Calculated properties

formula & space group & method & heat of formation [eV atom⁻¹] \\
\hline
PaAuSi & P$\bar{6}$m2 & r2SCAN & -0.54 \\